Computed values

r²SCAN gives TiAuAl (P63/mmc) (+1.5% biaxial strain in the (10-10) plane) a DOS within ~0.2 eV of EF of 0.888 states/eV per atom, a strain-induced change in total energy of 5.284 meV atom⁻¹ and a mean in-plane stress (negative in compression) of 3.397 GPa. TM gives Bi2O2Te (I4/mmm) (+1% uniaxial strain along [110]) a DOS within ~0.2 eV of EF of 0.050 states/eV per atom.